DFT results

Q: What does ωB97X-D3(BJ) give for the precursor complex in the gas-phase ligand metathesis of TaHCl<sub>4</sub> with BH<sub>3</sub> giving TaH<sub>2</sub>Cl<sub>3</sub> and BH<sub>2</sub>Cl (2S+1 = 1)?
A: The Mayer bond index of the additional H–B bond joining the two reactants is 0.61 and the sum of Hirshfeld charges on the atoms of the first reactant is 0.08 e.